HSE run on InAlP2 (space group P-4m2), Ti on In's site finished: distance from the Ti atom to its nearest neighbour, P (charge +1) = 2.40 Å, displacement of the Ti atom from the lattice site (charge +1) = 0.02 Å, distance from the Ti atom to its nearest neighbour, P (charge 0) = 2.46 Å, displacement of the Ti atom from the lattice site (charge 0) = 0.01 Å, distance from the Ti atom to its nearest neighbour, P (charge -1) = 2.49 Å, displacement of the Ti atom from the lattice site (charge -1) = 0.01 Å
PBEsol on HSE06 geometries run on gallium nitride, B–Mn complex (B_Ga–Mn_Ga), charge 0, spin 2, about C1 symmetry, nucleus: Mn with 4 N at 1.98 to 2.00 Å, part of the defect and with the most spin finished: net spin on the atom (in its Voronoi cell) = 3.583 electrons
harmonic transition-state theory on r²SCAN+rVV10//rev-vdW-DF2 run on elementary step RuCl2(CO)3* → RuCl2(CO)2* + CO* over Ru(0001) in the presence of 3.9 preadsorbed CH3 species per nm², A = 1.02 nm² (remark: the same calculation in rev-vdW-DF2 missed its lab check on clean surfaces' barriers; may be too fast, as any rise to the separated fragments isn't counted) finished: log10 of the reaction probability per collision from the gas (300 °C, if the layer doesn't block it) = 0.0
RPBE//r²SCAN+rVV10 run on hydroxylated tetragonal SrTiO3(001), SrO termination, with 3.3 and 3.3 nm⁻² of two-Sr-bridging and lattice OH, respectively, etch step *Sr + *OH + HF(g) + HF(g) → *Sr-F + HF(g) + H2O(g) (HF turning OH into H2O, with a second HF as the proton's relay, with its F going to Sr), cell area 1.21 nm² (remark: not checked against measurements; other bonds change too; the surface is metastable, as it has a lower form) finished: reaction energy (from the separated reactants to the separated products) = -0.40 eV, reaction energy (from the separated reactants to the adsorbed products, before desorption) = -2.12 eV